Er₅Ni₂In [I4/mcm] by PBEsol => volumetric mass density 9.69 g cm⁻³, energy relative to competing phases 32 meV per atom, DOS at E_F 1.01 per eV per atom
Li₂SrSiO₄ [I-42m] by r²SCAN => formation energy from the elements -2.9 eV per atom
GdMgGaO₄ [Pnma], temperature: 300 by Boltzmann equation in r2SCAN => average relative linewidth ⟨Γ/ω⟩ at 300 K from the r2SCAN phonon Boltzmann equation 2.39 %, wave-like tunneling fraction of the lattice thermal conductivity at 300 K from the Boltzmann transport equation with r2SCAN 10.44 %
BaCu2S2 [I41/amd] by HSE06 => theoretical E_gap 2.7 eV; vs experiment: BaCu2S2 (phase not stated): band gap = 2.3 eV
Y5Ni2Sb [I4/mcm] by PBEsol => K_0 69 GPa
B3 MgSe by PBEsol, with the gap widened to HSE06's => high-frequency dielectric constant with the band gap corrected to the HSE06 value 4.2, static relative permittivity ε_r with the bandgap opened to match HSE06 6.8
Sr₂Ta₂O₇ [C2/m] by HSE06 => theoretical smallest direct gap 6.35 eV; vs experiment: Sr2Ta2O7 (Cmcm): band gap = 4.6 eV (powder)
BaIrO₄ [P-1] by r²SCAN (remark: without scattering by spins) => κ_L along a at 300 K (BTE, r2SCAN) 1.21 W/mK, lattice thermal cond. κ_latt ∥ b (T = 300 K, r2SCAN, Boltzmann eq.) 4.03 W/mK, c-axis lattice thermal conductivity at 300 K from the Boltzmann transport equation with r2SCAN 1.26 W/mK, average LTC at 300 K excluding isotope scattering, from r2SCAN Boltzmann transport calculations 2.17 W/mK, phonon thermal conductivity κ_ph in the direction where it is highest, from the Boltzmann equation with r2SCAN at 300 K 4.07 W/mK
(10-12)-oriented Nb₃AlC₂ surface [P6₃/mmc] by r²SCAN => surface energy γ 2.4 J m⁻²
TiNb₃O₆ [R-3] by r2SCAN+U+rVV10 => formation energy from the elements -2.8 eV per atom
L12 YPt₃ [Pm-3m] by Meep, on r2SCAN => WGP ER (λ = 365 nm) 29.7 dB, optical transmission through the wire-grid polarizer (WGP) at 365 nm 68 %
PdSnSe₃ [C2/m] by r2SCAN+rVV10 => volumetric mass density 5.80 g cm⁻³, energy relative to competing phases 46 meV per atom, cohesive energy 3.58 eV per atom
Sb2Te2S [R-3m], temperature: 600, bands: hse06 by Boltzmann transport with scattering in proportion to the density of states (r2SCAN's bands fitted to HSE06's, with spin-orbit coupling) => Seebeck coefficient S at 600 K and zero doping for a scattering rate proportional to the density of states 145 μV K⁻¹
Rb₂ZnCl₄ [Pnma] by HSE06 => theoretical smallest direct gap 5.94 eV, theoretical E_gap with SO coupling 5.93 eV
Y₃CuSnSe₇ [P6₃], temperature: 900, bands: hse06, doping: 19 by Boltzmann transport at a constant relaxation time (r2SCAN's bands fitted to HSE06's, with spin-orbit coupling) => thermoelectric power from the band structure alone for 10¹⁹ holes/cm³ at 900 K 461 μV K⁻¹, transport effective mass at a hole density of 10¹⁹ cm⁻³ and 900 K 1.53 m₀, Fermi surface complexity factor at a hole concentration of 10¹⁹ cm⁻³ and 900 K 0.7, p-type power factor maximised over carrier concentration at 900 K for a 10 fs scattering time 15.9 μW/(cm K²), (S²σ)_max for hole doping along the highest-PF axis (CRTA, τ = 10 fs, T = 900 K) 19.8 μW/(cm K²), p-type power factor anisotropy at 900 K (best-axis peak over worst-axis value at the same doping) 2.0
TiW3 [Immm] by r2SCAN, from the optical spectrum => intraband plasma energy ħω_p 5.78 eV
Y₂ZrO₅ [P2₁/c] by r²SCAN => magnetic moment per atom 0.0 μ_B/atom
NiGa₂Se₄ [P-3m1] by r2SCAN with the gap of HSE06, with independent particles => 193 nm k value of the film 1.91, 193 nm refractive index (RI) of the film 2.21, thickness needed to block 193 nm light to OD 3 55 nm
SmCu2Si2 [I4/mmm], wavelength: 633, thickness: 10 by r2SCAN, from the optical spectrum => intraband plasma energy ħω_p 5.26 eV
Zr2CuSi4 [Cmcm], (170) surface by r2SCAN+rVV10 => vacuum work function 4.4 eV
La₂SbS₅ [Pbam] by HSE06 => volumetric mass density 5.12 g cm⁻³, energy relative to competing phases 35 meV per atom
(10-10)-oriented Ta₂CuGa₃ surface [P6₃/mmc] by r²SCAN => surface energy γ 1.8 J m⁻²
(1 1 1)-oriented AlAsO₃ surface [Pnma] by r2SCAN+rVV10 => surface energy γ 0.6 J m⁻²
Y₄Ir₇Ga₆ [Im-3m] by r²SCAN => K_0 157 GPa